* amorphous TiO₂ with 4.1×10¹⁴ OH/cm², inhibitor layer of 3-hexyne (bound by hexyne + H* → C6H11*), 1.46 nm² cell: ωB97M-V//r²SCAN+rVV10 (remark: r2SCAN+rVV10 missed its lab check on layers' densities and losses; one patch of a glass that a learned potential made; sensitive to the site) reaction energy per added molecule from 0 to 0.7 per nm² -1.82 eV, reaction energy per added molecule from 0.7 to 1.4 per nm² -1.62 eV, reaction energy per added molecule from 1.4 to 2 per nm² -1.66 eV, reaction energy per added molecule from 2 to 2.7 per nm² -1.45 eV, reaction energy per added molecule from 2.7 to 3.4 per nm² -1.17 eV
* clean molybdenum (110) surface, ordered monolayer of the alcohol C18H38O (R-OH → RO* + ½ H2, R = octadecyl): rev-vdW-DF2 (remark: not checked against measurements; a small difference, which magnifies errors) incremental reaction energy per added molecule (3.58 → 4.09 nm⁻², negative if exothermic) -2.8 eV, incremental reaction energy per added molecule (4.09 → 4.77 nm⁻², negative if exothermic) -2.8 eV